Task: estimate the GGA-PBE result for FeRuCo3Ni3 (P-4m2, no. 115) (-2% uniaxial strain along [100]).
Answer: magnetic moment per atom 1.27 μ_B/atom

Experiment gives BiFeO3 (perovskite) a saturation moment per atom of 0.01 μB (in a saturating field, 5 K, weak ferromagnetism of canted antiferromagnet, epitaxial film, SQUID magnetometry).
Task: estimate the HSE03 result for rhombohedral BiFeO3 (+3% uniaxial strain along [0001], other dimensions held) (remark: not the ground state).
Answer: magnetic moment per atom 1.00 μ_B/atom

Q: What does GGA-PBE give for Ca2HfRuO6 (C2/m) (on the lattice of Sr2HfRuO6)?
A: The magnetic moment per atom is 0.20 μ_B/atom.

Task: estimate the GGA-PBEsol result for PdCo5Al6 (C2/m).
Answer: magnetic moment per atom 0.08 μ_B/atom

Q: What does GGA-PBE give for Hf3FePd2Ga3 (P-6)?
A: The magnetic moment per atom is 0.02 μ_B/atom.

Q: What does GGA-PBE give for an isolated sheet of VS2 (on the lattice of WS2)?
A: The magnetic moment per atom is 0.32 μ_B/atom.

Task: estimate the GGA-PBE result for HfZr2VN4 (Pmm2, no. 25) (+2.4% uniaxial strain along [010]).
Answer: magnetic moment per atom 0.18 μ_B/atom

Q: What does r²SCAN give for RuCoPdNi (Pmmm, no. 47)?
A: The magnetic moment per atom is 1.36 μ_B/atom.

Task: estimate the GGA-PBE result for NiMn2SnO6 (R3, no. 146) (+3% biaxial strain in the (0001) plane).
Answer: magnetic moment per atom 0.60 μ_B/atom

Q: What does LDA (VWN) give for VSnS4 (P2/m, no. 10)?
A: The magnetic moment per atom is 0.08 μ_B/atom.

Q: What does PBE+U give for Eu3Ti2O7 (I4/mmm, no. 139)?
A: The magnetic moment per atom is 1.75 μ_B/atom.

Q: What does DFT-LDA give for Co4NiGe (P-6m2, no. 187) (at 7.5 GPa)?
A: The magnetic moment per atom is 0.80 μ_B/atom.

Task: estimate the DFT-LDA result for Cr4OS3I4 (Pmm2).
Answer: magnetic moment per atom 1.00 μ_B/atom

Q: What does r²SCAN give for Co4B3 (C2/c, no. 15) (at 2.5 GPa)?
A: The magnetic moment per atom is 0.49 μ_B/atom.

Q: What does GGA-PBEsol give for MoReTe4 (P-6m2)?
A: The magnetic moment per atom is 0.01 μ_B/atom.

Task: estimate the MS2 result for MnGaSe2I (P2/m, no. 10) (on the lattice of MnGaSe2Br).
Answer: magnetic moment per atom 0.98 μ_B/atom